AgAu2Zn6 (space group C2/m) | r2SCAN meta-GGA | average QTAIM charge of Ag: -0.12 e | average QTAIM charge of Au: -0.86 e | average QTAIM charge of Zn: 0.31 e